Computed values

compound	symmetry	system	method	result
TiCl3	C2/c, monoclinic	-	r²SCAN+U+rVV10	elastic constant (C11) 49.4 GPa; elastic constant (C12) 17.7 GPa; elastic constant (C13) 4.7 GPa; elastic constant (C22) 48.3 GPa; elastic constant (C23) 5.8 GPa; elastic constant (C33) 25.2 GPa
Sc6Pt2S	P21/c, monoclinic	-	r²SCAN	states at Fermi level with spin-orbit coupling 0.84 per eV per atom; cohesive energy with spin-orbit coupling 5.23 eV/atom
Y2MnO4(AsO4)	I-4m2, tetragonal	-	r²SCAN+U	volume 13.1 Å³ per atom
Hf3TiP4	P3m1, trigonal	-	r²SCAN	electrons per atom (filled shells, Hf 5d) 3.1; electrons per atom (filled shells, Ti 3d) 3.0; band centre from the Fermi level (filled shells, Ti 3d) -2.69 eV; electrons per atom (filled shells, P 3p) 3.8; band centre from the Fermi level (filled shells, P 3p) -4.13 eV
EuYbSn	P63/mmc, hexagonal	Mössbauer signal from 119Sn nuclei	r²SCAN	isomer shift against CaSnO3 or SnO2 (Sn) 1.76 mm/s; quadrupole splitting (Sn) -0.43 mm/s; field gradient Vzz (Sn) 5.24 ×10²¹ V/m²; field gradient's asymmetry (Sn) 0.00
Cu2Zn(SO3)2·2H2O	P21/c, monoclinic	-	r²SCAN	energy above hull 89 meV/atom; cohesive energy 3.87 eV/atom; density 3.67 g/cm³
LaGdO2Cl2	P4mm, tetragonal	-	r²SCAN shifted to the HSE06 gap	onset of direct absorption at 1 per μm 5.91 eV; computed onset above band gap 0.09 eV; onset of direct absorption at 10 per μm 6.05 eV; direct absorption at 589 nm 0.00 per μm; efficiency of an ideal solar cell 0.5 μm thick by direct absorption 0.0 %
CeOBr2	P63/mmc, hexagonal	-	r²SCAN + SOC	valence spin splitting 0.00 meV; valence spin splitting coefficient α 0.00 eV Å; conduction spin splitting 0.00 meV; conduction spin splitting coefficient α 0.00 eV Å